{"formula": "La3BiPO", "sg": "P21/m", "xc": "r2SCAN+rVV10", "remark": "metallic, and in good metals electrons carry most of the heat", "Pugh's ratio B/G": 1.69, "longitudinal speed of sound [km/s]": 3.97, "shear wave velocity [km/s]": 2.29, "average sound velocity [km/s]": 2.54, "Θ_D [K]": 244, "κ_ph,min [W/mK]": 0.50}
{"formula": "Mg2Cu2In", "sg": "C2/m, no. 12", "xc": "r2SCAN", "remark": "metallic, and in good metals electrons carry most of the heat", "Pugh's ratio B/G": 2.36, "longitudinal speed of sound [km/s]": 4.56, "shear wave velocity [km/s]": 2.37, "average sound velocity [km/s]": 2.65, "Θ_D [K]": 304, "κ_ph,min [W/mK]": 0.77}
{"formula": "Ag2Mn3O8", "sg": "C2/m", "xc": "r2SCAN+U", "remark": "metallic, and in good metals electrons carry most of the heat", "Pugh's ratio B/G": 2.93, "longitudinal speed of sound [km/s]": 5.86, "shear wave velocity [km/s]": 2.84, "average sound velocity [km/s]": 3.19, "Θ_D [K]": 424, "κ_ph,min [W/mK]": 1.3}
{"formula": "VNiRh2", "sg": "R-3m, no. 166", "xc": "r2SCAN", "remark": "metallic, and in good metals electrons carry most of the heat", "Pugh's ratio B/G": 1.90, "longitudinal speed of sound [km/s]": 6.24, "shear wave velocity [km/s]": 3.47, "average sound velocity [km/s]": 3.87, "Θ_D [K]": 493, "κ_ph,min [W/mK]": 1.3}
{"formula": "Zr3RuIr2Ga3", "sg": "P-62m, no. 189", "xc": "r2SCAN", "remark": "metallic, and in good metals electrons carry most of the heat", "Pugh's ratio B/G": 2.37, "longitudinal speed of sound [km/s]": 5.11, "shear wave velocity [km/s]": 2.65, "average sound velocity [km/s]": 2.97, "Θ_D [K]": 344, "κ_ph,min [W/mK]": 0.88}
{"formula": "Mg4NiAg3", "sg": "P4/mmm, no. 123", "xc": "r2SCAN", "remark": "metallic, and in good metals electrons carry most of the heat", "Pugh's ratio B/G": 2.33, "longitudinal speed of sound [km/s]": 4.51, "shear wave velocity [km/s]": 2.36, "average sound velocity [km/s]": 2.64, "Θ_D [K]": 306, "κ_ph,min [W/mK]": 0.78}
{"formula": "BaGa2SnS6", "sg": "C2/c", "xc": "r2SCAN+rVV10", "Pugh's ratio B/G": 2.44, "longitudinal speed of sound [km/s]": 4.45, "shear wave velocity [km/s]": 2.29, "average sound velocity [km/s]": 2.56, "Θ_D [K]": 266, "κ_ph,min [W/mK]": 0.61}
{"formula": "Mg5AgAu4", "sg": "P4/mmm, no. 123", "xc": "r2SCAN", "remark": "metallic, and in good metals electrons carry most of the heat", "Pugh's ratio B/G": 2.61, "longitudinal speed of sound [km/s]": 3.71, "shear wave velocity [km/s]": 1.87, "average sound velocity [km/s]": 2.09, "Θ_D [K]": 240, "κ_ph,min [W/mK]": 0.61}
{"formula": "PtAgBi", "sg": "F-43m", "xc": "r2SCAN", "remark": "metallic, and in good metals electrons carry most of the heat", "Pugh's ratio B/G": 7.29, "longitudinal speed of sound [km/s]": 3.10, "shear wave velocity [km/s]": 1.06, "average sound velocity [km/s]": 1.20, "Θ_D [K]": 127, "κ_ph,min [W/mK]": 0.36}
{"formula": "SrCaF4", "sg": "I41/amd", "experimental value": "Ca0.5Sr0.5F2 (alloy, Fm-3m): Debye temperature 346 K (diffraction, X-ray Debye-Waller factor)", "xc": "r2SCAN", "Pugh's ratio B/G": 2.13, "longitudinal speed of sound [km/s]": 5.89, "shear wave velocity [km/s]": 3.16, "average sound velocity [km/s]": 3.53, "Θ_D [K]": 429, "κ_ph,min [W/mK]": 1.1}
{"formula": "C7H6AgN5", "sg": "P21/c, no. 14", "xc": "r2SCAN+rVV10", "Pugh's ratio B/G": 2.50, "longitudinal speed of sound [km/s]": 3.93, "shear wave velocity [km/s]": 2.01, "average sound velocity [km/s]": 2.25, "Θ_D [K]": 313, "κ_ph,min [W/mK]": 0.97}
{"formula": "Sc5Au4Al", "sg": "P4/mmm, no. 123", "xc": "r2SCAN", "remark": "metallic, and in good metals electrons carry most of the heat", "Pugh's ratio B/G": 2.79, "longitudinal speed of sound [km/s]": 4.22, "shear wave velocity [km/s]": 2.08, "average sound velocity [km/s]": 2.33, "Θ_D [K]": 258, "κ_ph,min [W/mK]": 0.65}
{"formula": "Y2RhZn", "sg": "P21/m", "xc": "r2SCAN", "remark": "metallic, and in good metals electrons carry most of the heat", "Pugh's ratio B/G": 3.89, "longitudinal speed of sound [km/s]": 4.03, "shear wave velocity [km/s]": 1.77, "average sound velocity [km/s]": 1.99, "Θ_D [K]": 211, "κ_ph,min [W/mK]": 0.53}
{"formula": "Mg6RhPd2", "sg": "P-3m1, no. 164", "xc": "r2SCAN", "remark": "metallic, and in good metals electrons carry most of the heat", "Pugh's ratio B/G": 2.79, "longitudinal speed of sound [km/s]": 4.73, "shear wave velocity [km/s]": 2.33, "average sound velocity [km/s]": 2.62, "Θ_D [K]": 302, "κ_ph,min [W/mK]": 0.79}
{"formula": "LaLuO3", "sg": "R-3", "xc": "r2SCAN", "Pugh's ratio B/G": 2.64, "longitudinal speed of sound [km/s]": 5.05, "shear wave velocity [km/s]": 2.53, "average sound velocity [km/s]": 2.84, "Θ_D [K]": 339, "κ_ph,min [W/mK]": 0.90}
{"formula": "Sr2NbO3N", "sg": "Cmcm, no. 63", "xc": "r2SCAN", "Pugh's ratio B/G": 1.83, "longitudinal speed of sound [km/s]": 6.58, "shear wave velocity [km/s]": 3.70, "average sound velocity [km/s]": 4.12, "Θ_D [K]": 499, "κ_ph,min [W/mK]": 1.3}
{"formula": "VCoIr", "sg": "P63/mmc, no. 194", "xc": "r2SCAN", "remark": "metallic, and in good metals electrons carry most of the heat", "Pugh's ratio B/G": 1.81, "longitudinal speed of sound [km/s]": 5.85, "shear wave velocity [km/s]": 3.30, "average sound velocity [km/s]": 3.67, "Θ_D [K]": 471, "κ_ph,min [W/mK]": 1.3}
{"formula": "ZrVO4F", "sg": "C2/m, no. 12", "xc": "r2SCAN", "Pugh's ratio B/G": 2.96, "longitudinal speed of sound [km/s]": 6.89, "shear wave velocity [km/s]": 3.33, "average sound velocity [km/s]": 3.74, "Θ_D [K]": 468, "κ_ph,min [W/mK]": 1.3}
{"formula": "Fe4Co3", "sg": "I4/mmm, no. 139", "xc": "r2SCAN", "remark": "metallic, and in good metals electrons carry most of the heat", "Pugh's ratio B/G": 1.80, "longitudinal speed of sound [km/s]": 6.46, "shear wave velocity [km/s]": 3.65, "average sound velocity [km/s]": 4.06, "Θ_D [K]": 536, "κ_ph,min [W/mK]": 1.5}
{"formula": "WS8Cl6", "sg": "P-1, no. 2", "xc": "r2SCAN+rVV10", "Pugh's ratio B/G": 1.54, "longitudinal speed of sound [km/s]": 2.78, "shear wave velocity [km/s]": 1.64, "average sound velocity [km/s]": 1.81, "Θ_D [K]": 184, "κ_ph,min [W/mK]": 0.39}
{"formula": "platinum triiodide", "sg": "C2/c, no. 15", "xc": "r2SCAN+rVV10", "Pugh's ratio B/G": 1.52, "longitudinal speed of sound [km/s]": 2.42, "shear wave velocity [km/s]": 1.43, "average sound velocity [km/s]": 1.58, "Θ_D [K]": 147, "κ_ph,min [W/mK]": 0.28}
{"formula": "V3Ru2Ga2", "sg": "R-3m, no. 166", "xc": "r2SCAN", "remark": "metallic, and in good metals electrons carry most of the heat", "Pugh's ratio B/G": 1.89, "longitudinal speed of sound [km/s]": 6.19, "shear wave velocity [km/s]": 3.45, "average sound velocity [km/s]": 3.84, "Θ_D [K]": 480, "κ_ph,min [W/mK]": 1.3}
{"formula": "CaZrGeO5", "sg": "P-1", "xc": "r2SCAN", "Pugh's ratio B/G": 1.88, "longitudinal speed of sound [km/s]": 6.53, "shear wave velocity [km/s]": 3.64, "average sound velocity [km/s]": 4.06, "Θ_D [K]": 510, "κ_ph,min [W/mK]": 1.4}
{"formula": "hcp ruthenium metal", "sg": "P63/mmc, no. 194", "experimental value": "longitudinal speed of sound 6530 m/s, or 6.53 km/s (hcp, 293 K), transverse speed of sound 3740 m/s (hcp), Debye temperature 600 K (hexagonal)", "xc": "r2SCAN", "remark": "metallic, and in good metals electrons carry most of the heat", "Pugh's ratio B/G": 1.63, "longitudinal speed of sound [km/s]": 7.05, "shear wave velocity [km/s]": 4.10, "average sound velocity [km/s]": 4.55, "Θ_D [K]": 569, "κ_ph,min [W/mK]": 1.5}
{"formula": "Ni5Ge2", "sg": "P63cm, no. 185", "xc": "r2SCAN", "remark": "metallic, and in good metals electrons carry most of the heat", "Pugh's ratio B/G": 4.01, "longitudinal speed of sound [km/s]": 5.38, "shear wave velocity [km/s]": 2.33, "average sound velocity [km/s]": 2.63, "Θ_D [K]": 347, "κ_ph,min [W/mK]": 1.1}
{"formula": "CaNi3P2", "sg": "C2/m, no. 12", "xc": "r2SCAN", "remark": "metallic, and in good metals electrons carry most of the heat", "Pugh's ratio B/G": 1.82, "longitudinal speed of sound [km/s]": 6.37, "shear wave velocity [km/s]": 3.59, "average sound velocity [km/s]": 3.99, "Θ_D [K]": 497, "κ_ph,min [W/mK]": 1.3}
{"formula": "K2Dy4Cu4Se9", "sg": "C2/m, no. 12", "xc": "r2SCAN", "Pugh's ratio B/G": 1.68, "longitudinal speed of sound [km/s]": 3.83, "shear wave velocity [km/s]": 2.21, "average sound velocity [km/s]": 2.45, "Θ_D [K]": 254, "κ_ph,min [W/mK]": 0.55}
{"formula": "Fe3InSn2", "sg": "P6/mmm, no. 191", "xc": "r2SCAN", "remark": "metallic, and in good metals electrons carry most of the heat", "Pugh's ratio B/G": 1.65, "longitudinal speed of sound [km/s]": 4.73, "shear wave velocity [km/s]": 2.74, "average sound velocity [km/s]": 3.04, "Θ_D [K]": 344, "κ_ph,min [W/mK]": 0.82}
{"formula": "LaNi4Sn12", "sg": "Im-3", "xc": "r2SCAN", "remark": "metallic, and in good metals electrons carry most of the heat", "Pugh's ratio B/G": 2.54, "longitudinal speed of sound [km/s]": 3.99, "shear wave velocity [km/s]": 2.03, "average sound velocity [km/s]": 2.27, "Θ_D [K]": 239, "κ_ph,min [W/mK]": 0.56}
{"formula": "ScRu2Si", "sg": "Cmcm, no. 63", "xc": "r2SCAN", "remark": "metallic, and in good metals electrons carry most of the heat", "Pugh's ratio B/G": 2.20, "longitudinal speed of sound [km/s]": 6.31, "shear wave velocity [km/s]": 3.36, "average sound velocity [km/s]": 3.75, "Θ_D [K]": 455, "κ_ph,min [W/mK]": 1.2}
{"formula": "CaAu2InAl", "sg": "P4/nmm, no. 129", "xc": "r2SCAN", "remark": "metallic, and in good metals electrons carry most of the heat", "Pugh's ratio B/G": 4.06, "longitudinal speed of sound [km/s]": 3.49, "shear wave velocity [km/s]": 1.50, "average sound velocity [km/s]": 1.70, "Θ_D [K]": 181, "κ_ph,min [W/mK]": 0.46}
{"formula": "HfZr7", "sg": "Immm, no. 71", "xc": "r2SCAN", "remark": "metallic, and in good metals electrons carry most of the heat", "Pugh's ratio B/G": 2.06, "longitudinal speed of sound [km/s]": 4.64, "shear wave velocity [km/s]": 2.52, "average sound velocity [km/s]": 2.81, "Θ_D [K]": 294, "κ_ph,min [W/mK]": 0.66}